When diffusion of the pair of substitutional As and a vacancy on Si sites in bulk C11b MoSi2 is calculated with DFT (PBEsol) (remark: not checked against measurements), the barrier to migration is 0.91 eV.